First-principles data

| Crystal | Space group | Case | Theory | Remark | Specific surface energy [J/m²] |
|---|---|---|---|---|---|
| Cd₃Se₂Te | Fdd2, no. 43 | (010)-oriented surface, 13.2 Å film | bond-order (force field) | - | 0.66 |
| NiCa₂ | Cmcm, no. 63 | (001)-oriented surface, 11.9 Å film | PBEsol | - | 0.74 |
| β-RbCO₂ | - | (010)-oriented surface, 16.9 Å film | r²SCAN+D3(BJ) | - | 1.60 |
| VHfTaC3 | I4mm | (110) surface, 6.6 Å film | SOGGA | doubtful: it includes the strain energy of another functional's geometry | 1.64 |
| In₂Cu₃ | P-3m1, no. 164 | (0001)-oriented surface, 5.4 Å film | PBEsol | - | 0.91 |
| Sn₄AuSb₂ | C2/m, no. 12 | (110)-oriented surface, 7.9 Å film | vdW-DF | doubtful: it includes the strain energy of another functional's geometry | 0.23 |
| Cu₃Pt | R-3m, no. 166 | (11-20)-oriented surface, 6.6 Å film | PBEsol | - | 2.02 |
| SrCa3Rh | P-1 | (001) surface, 14.1 Å film | r²SCAN+SOC | - | 0.47 |